DFT results

formula & symmetry & method & remark & mixing energy relative to KAu4Sn2 and KAu4Ge2 in the I4/mcm structure [meV per atom] \\
\hline
ordered KAu4Sn0.5Ge1.5 & Fmm2, #42 & WC & doubtful: it includes the strain energy of another functional's geometry & 3.212 \\
Au4 Ge1 K1 Sn1 & Ima2, #46 & DFT-r2SCAN & doubtful: it includes the strain energy of another functional's geometry & 5.909 \\